interstitial H at the (011) twin boundary in monoclinic HfO2 (most stable site, charge -1, one solute atom per 1.13 nm²) was studied in r²SCAN (remark: no finite-size charge correction; the two grains differ in potential), where its shortest H-Hf distance from the solute equals 1.98 Å, its shortest H-O distance from the solute equals 2.22 Å, its Bader charge of the H solute equals -0.55 e and its Voronoi polyhedral volume of the H solute atom equals 10.5 Å³.
The Cu_i-B_Si associate in α-quartz silicon(IV) oxide (total magnetic moment 1 μB for q = -1 and 0 μB for q = -2, metastable configuration at q = -1) was studied in r²SCAN (remark: it has rearranged away from the named sites; one charge is never the lowest (negative U); such energies were too low in their lab check), where its Eem^vert (e⁻ capture, initial q = -1) equals 1.56 eV, its vertical photoionization energy for electron emission from charge state -2 equals 3.72 eV, its vertical emission energy for radiative hole capture at charge state -2 equals 2.89 eV and its E_abs for hole photoemission to the valence band from q = -1 (vertical) equals 5.05 eV.
Within GGA-PBEsol, a 4-atom Fe cluster on bare GaN(10-10) (lowest form found, unreacted with the surface) (remark: the same calculation in r2SCAN+rVV10 missed its lab check; the intact adatom is only metastable; rests on an intact structure that is metastable against reacting with the surface; the flat form isn't level) is found to have an energy released per atom when isolated adatoms aggregate into the cluster (positive if exothermic) of 1.13 eV and an energy to remove one atom from the cluster as an isolated adatom of 1.36 eV.
The Pt_Zr defect in monoclinic zirconium(IV) oxide [P2_1/c] (total magnetic moment 0 μB for q = 0 and 1 μB for q = -1) was studied in r2SCAN + one-dimensional multiphonon theory with HSE06 coupling (remark: one charge is never the lowest (negative U); from an extrapolated curve; depends on where the coupling is taken; such values missed their lab check badly, and real capture can be far faster), where its σn (direct multiphonon, 300 K, q = 0) equals 6.7e-15 cm².
Within GGA-PBEsol, the band of the C-C stretch of CH bonded to two C and Ir (mixed with the bend of CH bonded to two C and Ir; the higher in wavenumber of 2 such; one mode per cell) at the reacting site before the step C5H5* + H* → CpH (earlier: CpH dissociates at a bond to H) on clean Ir(111) surface (simulation cell of 1.0 nm²) is found to have an average interatomic distance in the bonds that stretch of 1.460 Å.
Within r2SCAN molecular dynamics, one impact of a neutral 5 eV Cl atom on β-Si3N4(0001), bare and reconstructed (at normal incidence, lateral offsets 1.78 Å from N (0.8 Å down from the top) and 0.46 Å from Si (1.9 Å down from the top), surface at 0 K, at F_max on the projectile) (remark: one trajectory, not a mean) is found to have a force F exerted on the projectile of 13.5 eV/Å, a rNN(projectile–Si) of 1.84 Å and a projectile position along the inward surface normal, with the highest host atom as zero of 0.15 Å.
the decomposition of HCOOH* to CHOH* + O* over Ru(0001) in the presence of coadsorbed cyclopentadienyl (Cp) at 1.3 nm⁻² (A = 1.59 nm²) was studied in RPBE//rev-vdW-DF2, where its forward activation barrier from the adsorbed reactant equals 0.97 eV.
Within r²SCAN, Ir_Si at the extrinsic Frank partial in elemental silicon [Fd-3m] (Burgers vector 1/3⟨111⟩, line along ⟨110⟩, fault plane (111), core structure: 5/7 ring, with every atom fourfold, one defect per 15.4 Å of line) (remark: not checked against measurements) is found to have a 0/-1 charge-state transition energy at the dislocation core, referenced to the bulk valence band edge of 0.33 eV, a (+1/0) transition level above the bulk valence band maximum for the defect in bulk material of 0.45 eV and a (0/-1) transition level above the bulk valence band maximum for the defect in bulk material of 0.76 eV.